{"formula": "the transition state of the gas-phase reaction Hf(MeCp)2(CH3)2 + Si(NH2)4 → Hf(NHSi(NH2)3)(MeCp)2(CH3) + CH4", "case": "singlet path; second reactant: a molecular model of an amino group; surface modeled: silicon nitride", "xc": "ωB97X-D3(BJ)", "imaginary-mode wavenumber (magnitude) [1/cm]": 1370, "r_Hf–H (extra reactant–reactant bond) [angstrom]": 2.15, "MBO of the extra Hf–H bond between the two reactants": 0.21, "Hirshfeld charge of the first reactant fragment [e]": 0.04}